Calculated properties

When an O atom (bonded to 4 In; 2.90 Å from the defect) at interstitial H (charge -1; as a hydroxyl; nearest metals In at 2.6 Å, In at 2.7 Å, In at 2.7 Å, In at 2.7 Å and In at 2.9 Å) in amorphous form of In2O3 is calculated with DFT-r2SCAN (remark: not checked against measurements; a learned potential made the glass; it may ionize in a larger cell; metals trap two of the electrons, and in HSE06 such forms are almost never as stable as charge +1; without the cell's charged background, about 0.2 eV higher per unit of positive charge; with the core hole its sign may differ), the initial-state O 1s binding-energy shift (relative to its element's mean in the defect-free film) is 0.30 eV and the initial-state O 1s binding-energy shift (relative to the same atom without the defect) is 0.07 eV.
When Y on the Zr site (Y_Zr) in monoclinic ZrO2 (No. 14) (charge 0, spin 1/2, about C1 symmetry, nucleus: O with 3 Zr at 2.05 to 2.16 Å, 2.7 Å from the atom with the most spin) is calculated with DFT-HSE06 (remark: a lower, rearranged state exists), the isotropic ¹⁷O hyperfine coupling a is -2.61 MHz, the axial ¹⁷O hyperfine coupling b (A∥ = a + 2b) is -4.44 MHz, the quadrupole coupling eQVzz/h of ¹⁷O is -0.49 MHz, the field-gradient asymmetry η is 0.87, the net spin on the atom (in its Voronoi cell) is 0.023 electrons and the net s spin on the atom (in its PAW sphere) is 0.001 electrons.
When the gas-phase dissociation B(CH2Ph)Cl2 → BCl2 + CH2Ph is calculated with CCSD(T)//ωB97X-D3(BJ) (remark: not checked against measurements), the bond dissociation energy at 0 K is 3.98 eV.
We ran HSE06 on r2SCAN geometries on an O atom (bonded to 2 Ga and 1 Zn; 3.28 Å from the defect) (the lower in coupling of 2 such) at an O vacancy (charge +2; the missing O was bonded to 2 Ga and 1 Zn; nearest metals Ga at 2.0 Å, Ga at 2.4 Å, Zn at 2.7 Å, Ga at 3.5 Å and Ga at 3.7 Å) in a-Ga-Zn-O (cation ratio Ga:Zn = 1:1) (remark: such values missed their lab check; a learned potential made the glass) and found that its quadrupole coupling C_Q of ¹⁷O is 4.64 MHz.